Computed values

| Compound | Space group | System | Theory | Remark | Substitution energy [eV] |
|---|---|---|---|---|---|
| MgSc₃Au₂ | Pmc2₁ | substitutional Sn impurity at the Mg site, 1/4 substitution | DFT (r2SCAN) | - | -0.2 |
| Ba₂CuO₄ | I4/mmm | substitutional Co impurity at the Cu site, 1/5 substitution | hybrid DFT (HSE06) | doubtful: the cells may differ in a second way, such as a distortion that only some of them made, so their differences needn't come from the stated change | -3.0 |
| Ba₂Ca₂As₂O | I4/mmm | substitutional Ge impurity at the As site, 1/10 substitution | DFT (r2SCAN) | - | 2.6 |
| Rb₂NaMnO₄ | P2₁/m | substitutional N impurity at the O site (site 1 of 3), 1/16 substitution | DFT (PBEsol) | - | 3.3 |
| Al₇P₂As₅ | I4̄m2 | substitutional Zn impurity at the Al site (site 2 of 4), 1/14 substitution | BEEF-vdW | doubtful: it includes the strain energy of another functional's geometry | 1.4 |
| tetragonal PbTiO3 | P4mm | Sb substituting for Pb, 1 in 8 | DFT (r2SCAN) | - | 1.5 |
| Zr₂AgS₄ | I4₁/amd | substitutional Ta impurity at the Zr site, 1/8 substitution | mBEEF | doubtful: it includes the strain energy of another functional's geometry | 2.5 |
| HfCl₂Br₂ | P2/c | substitutional vanadium impurity at the Hf site, 1/6 substitution | PET-OMat-S+D3(BJ) (machine-learned potential) | - | 3.6 |
| 6R-tantalum disulfide | - | substitutional Ti impurity at the Ta site (site 1 of 2), 1/8 substitution | DFT (r2SCAN) | doubtful: it includes the strain energy of another functional's geometry | -1.1 |
| Al3C | R-3m | Ga substituting for Al (12-fold site), 1 in 21 | DFT (r2SCAN) | - | -0.1 |
| Ti₂GaC | R3m | substitutional B impurity at the C site, 1/7 substitution | DFT (r2SCAN) | - | 1.5 |
| β-Mn-type Mo₃Al₂C | - | substitutional P impurity at the C site, 1/4 substitution | hybrid DFT (HSE06) | doubtful: it includes the strain energy of another functional's geometry | -0.2 |
| D022 niobium trialuminide | I4/mmm | substitutional As impurity at the Al site (site 1 of 2), 1/27 substitution | DFT (PBEsol) | - | 1.1 |
| MoSi2-type Au₂Al | - | substitutional Ga impurity at the Al site, 1/16 substitution | SOGGA11 | doubtful: it includes the strain energy of another functional's geometry | 0.9 |
| Pd₃Pt₂NiGe₃ | Pm | substitutional Si impurity at the Pt site (4-fold site), 1/8 substitution | DFT (PBEsol) | - | 2.0 |
| Mg3Cd3S2Se4 | P3m1 | Cl substituting for S (next to 4 Mg), 1 in 8 | PET-OMat-S (machine-learned potential) | - | 0.2 |
| ordered In₀.₅Al₀.₅S | C2/m | substitutional I impurity at the S site (2-fold site), 1/16 substitution | DFT (r2SCAN) | doubtful | 1.0 |
| A15 Ta₃Au | Pm3̄n | substitutional Cu impurity at the Au site, 1/8 substitution | r²SCAN+SOC | doubtful: it includes the strain energy of another functional's geometry | 0.7 |
| ordered Cd₀.₃₇₅Zn₀.₆₂₅S₀.₇₅Te₀.₂₅ | P3m1 | substitutional P impurity at the S site (site 2 of 6), 1/18 substitution | PET-OMat-S (machine-learned potential) | - | 1.7 |
| SnHgS₂ | P3m1 | substitutional Br impurity at the S site (site 1 of 2), 1/18 substitution | DFT (r2SCAN) | - | 0.2 |
| ZnNi2Se4 | I41/amd | Ga substituting for Zn, 1 in 4 | DFT-LDA | doubtful: it includes the strain energy of another functional's geometry | -0.1 |
| CuAu-type LiBi | - | substitutional Ge impurity at the Bi site, 1/16 substitution | DFT (r2SCAN) | - | 0.7 |
| Sc₄BiAs₂ | P2₁/m | substitutional Sn impurity at the Bi site, 1/4 substitution | DFT (r2SCAN) | - | 0.2 |
| Sc₃CoIn₃Ge₂ | P31m | substitutional Al impurity at the Ge site, 1/6 substitution | PET-OMAD-S (machine-learned potential) | - | 0.7 |